GGA-PBEsol gives SnGeO4 [P21/c] a lattice constant a of 4.909 Å, a lattice constant b of 4.913 Å, a lattice constant c of 4.931 Å, a density of 7.142 g/cm³, a mean distance to the nearest neighbour of 1.921 Å and a β of the conventional cell of 93.33 °.